DFT results

| formula | symmetry | theory | result | measured |
|---|---|---|---|---|
| AgCs₂Cl₄ | I4/mmm | vdW-DF3-opt2 | volume 31 Å3/atom | - |
| Li2BaSnS4 | I-42m | r²SCAN+rVV10 | incompressibility 42 GPa | - |
| Sr₃As₁₁P₃ | P1 | r²SCAN, of the electrons alone, at long wavelengths | optical birefringence 0.188; refraction index 3.003 | - |
| HgMgLi | P6₃/mmc | r2SCAN | calculated density 6.83 g/cm3; signed distance to the hull of all other phases (positive above) 6 meV per atom; cohesive energy per atom 1.56 eV atom⁻¹; DOS at the Fermi level 0.30 per eV per atom | - |
| LaPtP | P63/mmc | PBEsol | ρ_max/ρ_min over crystal directions 2.94; minimum eigenvalue of the electron-phonon resistivity tensor ρ_e-ph at room temperature 38.32 micro-ohm cm; electrical resistivity of a square nanowire 8 nm wide at room temperature 61.2 micro-ohm cm | - |
| cadmium iodide (CdI₂) | R-3m | r²SCAN+rVV10 | theoretical bandgap 2.7 eV | CdI2 (phase not stated): band gap = 3.5 eV |
| Bi(CO3)F | P-6m2 | r2SCAN | net spin moment 0.0 Bohr magnetons per atom | - |
| TiPdCa₂O₆ | P2₁/c | HSE06 | theoretical smallest direct gap 2.48 eV | - |